Computed values

We ran r2SCAN+rVV10 on the reaction SiCl4(g) → SiCl3* + Cl* (dissociative adsorption; the two halves go to the two atoms of one dimer) at whichever two nearby dimer atoms give the lowest path (bare Si and bare Si) on 2×1 reconstruction of the clean Si(001) surface (periodic surface cell, 2.36 nm²) and found that its difference in zero-point energy between the transition state and the adsorbed state is 0.00 eV, its difference in zero-point energy between the transition state and the separated reactants is 0.01 eV, its zero-point vibrational energy (ZPVE) correction to the adsorption energy of the reactant before it reacts is 0.01 eV and its change in the product's energy relative to the separated reactants on including ZPE is 0.03 eV.
When the reaction Si2H6(g) → SiH3* + SiH3* (dissociative adsorption) at the two atoms of one dimer (bare Ge and bare Ge) on H/Si(001)-(2×1), H-covered everywhere but the reaction site (periodic surface cell, 2.36 nm²) is calculated with r2SCAN+rVV10, the difference in zero-point energy between the transition state and the adsorbed state is -0.06 eV, the difference in zero-point energy between the transition state and the separated reactants is -0.04 eV, the zero-point vibrational energy (ZPVE) correction to the adsorption energy of the reactant before it reacts is 0.03 eV and the change in the product's energy relative to the separated reactants on including ZPE is 0.04 eV.